DFT results

A 2D sheet of brucite-type H<sub>2</sub>FeO<sub>2</sub> (5 layers thick) was studied in LDA+U, where its maximum local spin moment equals 3.588 μ_B.